DFT results

Calculations on AlIn2Se3 (space group P1) with HSE06+D3 yield a calculated bandgap energy of 1.83 eV. Calculations on marshite (CuI) with DFT (r2SCAN) yield a calculated bandgap energy of 1.67 eV. In experiments on it, the band gap is 2.95 eV (298 K). Calculations on the (110) face of VCo (space group Pm-3m, No. 221) (12.1 Å thick film) with rev-vdW-DF2 yield a calculated bandgap energy of 0.00 eV. With HISS, we obtain for Sn<sub>2</sub>AuCu<sub>2</sub>Ag (space group Cmcm, No. 63) a calculated bandgap energy of 0.00 eV. Calculations on the (100) surface of CaAgCuSi2 (space group I-4m2) (8.2 Å film) with hybrid DFT (HSE06) yield a calculated bandgap energy of 0.00 eV. Calculations on Z phase (CrNbN) with MS1 yield a calculated bandgap energy of 0.00 eV. Calculations on the (010) face of GaInTe<sub>3</sub> (space group P2<sub>1</sub>/c, No. 14) (8.1 Å thick film) with DFT (r2SCAN) yield a calculated bandgap energy of 1.31 eV. With HSE12, we obtain for Tl<sub>2</sub>PdBr<sub>4</sub>Cl<sub>2</sub> (space group I4/mmm, No. 139) a calculated bandgap energy of 1.80 eV. Calculations on BiCuS<sub>2</sub> (space group Fdd2, No. 43) with HISS yield a calculated bandgap energy of 0.94 eV. Measurements on BiCuS2 (Pnma) find a band gap of 1.65 eV. Calculations on the (001) face of Al<sub>4</sub>CrHf (space group Pmma, No. 51) (13.1 Å thick film) with HSE12 yield a calculated bandgap energy of 0.00 eV. Calculations on Al<sub>6</sub>Au<sub>3</sub>Ag<sub>5</sub> (space group Amm2, No. 38) with DFT (r2SCAN) yield a calculated bandgap energy of 0.00 eV. With DFT (PBEsol), we obtain for the (100) face of RhFeBaP<sub>2</sub> (space group I-4m2, No. 119) (7.7 Å thick film) a calculated bandgap energy of 0.00 eV.